r²SCAN gives Cs3AuGe4 (Pmmn) a m_h* along c of 0.20 m_0 and an effective mass of holes in the a direction of 1.4 m_0.

r2SCAN+U gives PaWO₄ (I4̄m2, no. 119) an effective hole mass parallel to the ab plane of 2.2 m_0 and a m_h* along c of 38 m_0.

r²SCAN predicts that skinnerite (Cu₃SbS₃) has a b-axis hole mass m_h,b of 0.49 m_0, a hole eff. mass (20° from a) of 1.3 m_0 and a hole effective mass m_h* at 20° from the (001) normal of 2.0 m_0.

r2SCAN+rVV10 predicts that K2AgLaBr6 (P21/c) has an effective mass of holes along c* of 1.9 m_0, a b-axis hole mass m_h,b of 3.6 m_0 and an effective mass of holes in the a direction of 4.6 m_0.

r²SCAN gives BaSi2O4(OH)2·2H2O (P21/c) a hole eff. mass (21° from a) of 8.4 m_0, a b-axis hole mass m_h,b of 13 m_0 and a hole effective mass along a direction 20° from [101] of 15 m_0.

r²SCAN gives Ba2In2O5 (Ima2) a m_h* along c of 0.43 m_0 and a b-axis hole mass m_h,b of 0.59 m_0.

r2SCAN+U+rVV10 gives Na2CuMnBr6 (P1) an effective hole mass along a direction 13 degrees from the crystallographic b axis of 4.7 m_0, an effective mass of holes at 13° to the bc-plane normal of 15 m_0 and a hole effective mass m_h* at 4° from the (001) normal of 28 m_0.

r²SCAN predicts that KCuPO4 (Pbca) has an effective mass of holes in the a direction of 10 m_0 and a b-axis hole mass m_h,b of 10 m_0.

r2SCAN+rVV10 gives ErCo(CN)₆·4H₂O (Cmcm, no. 63) an effective mass of holes in the a direction of 2.9 m_0, a m_h* along c of 3.1 m_0 and a b-axis hole mass m_h,b of 23 m_0.

r²SCAN gives LiLaMo₂O₈ (I4̄, no. 82) an effective hole mass parallel to the ab plane of 2.4 m_0 and a m_h* along c of 22 m_0.

r2SCAN+U+rVV10 gives Na₃MoBr₇ (Cm, no. 8) a b-axis hole mass m_h,b of 12 m_0 and a hole mass 26° off the c-axis of 16 m_0.

r2SCAN+U gives Sr2MnHfO6 (I4/m) an effective hole mass parallel to the ab plane of 2.8 m_0 and a m_h* along c of 1.2 m_0.

r²SCAN gives LiCaPaF₈ (I4̄, no. 82) an effective hole mass parallel to the ab plane of 18 m_0 and a m_h* along c of 7.3 m_0.

r²SCAN predicts that SrHfSiO₅ (C2/c, no. 15) has a m_h* along c of 0.49 m_0 and an effective mass of holes normal to the (100) plane of 28 m_0.

r²SCAN predicts that NaSn₂(AsO₄)₃ (R3̄c, no. 167) has an effective hole mass parallel to the ab plane of 1.8 m_0 and a m_h* along c of 6.9 m_0.

r2SCAN+rVV10 gives Rb₃K₂AgBr₆ (C2/m, no. 12) a hole effective mass along [101̄] of 6.1 m_0 and a hole effective mass along [101] of 20 m_0.